formula	space group	method	total magnetic moment per atom [μB per atom]
EuPdAt₄O₁₂	#5	DFT (r2SCAN)	0.38
Tl₂Cu₃RhF₁₂	#12	DFT (r2SCAN)	0.11
Y₃Fe₄B₄C₃	#139	DFT (r2SCAN)	0.00
Ca₂MnZn₃Ge₄	#115	DFT (r2SCAN)	0.00
TiW4	C2/m	DFT (r2SCAN)	0.00
Rb2NbI5Br	I4mm	r2SCAN+rVV10	0.00
V3WRu2	P4/mmm	DFT (r2SCAN)	0.11
InCrTe2	R-3m	r2SCAN+rVV10	0.00
RbHgV₂Br₈	#12	r2SCAN+U+rVV10	0.00
Li₂AgMnCl₆	#1	r2SCAN+U	0.40
YbNp(PO4)2	C2	DFT (r2SCAN)	0.25
RbBaPuBr₆	#163	r2SCAN+U	0.56
CrNi₄Cu	#123	DFT (r2SCAN)	0.26
Ti₃Pd₂Al₃	#71	DFT (r2SCAN)	0.25
AuVTe₄	#12	r2SCAN+rVV10	0.00
Mn₅FeO₁₂	#12	r2SCAN+U+rVV10	0.94
VRe₂O₉	#36	r2SCAN+U+rVV10	0.00
Ba2MnHfO6	Fm-3m	r2SCAN+U	0.00
K₂LaPu₃O₁₂	#12	r2SCAN+U	0.17
Hg₂In₂PaI₆	#12	r2SCAN+rVV10	0.00
Ti2AuAl3	R-3m	DFT (r2SCAN)	0.26
ordered TaTe₀.₅Se₁.₅	#187	r2SCAN+rVV10	0.26
La₆PtAs₂Se₃	#12	r2SCAN+rVV10	0.06
Rb₂NaTiF₆	#71	r2SCAN+U	0.10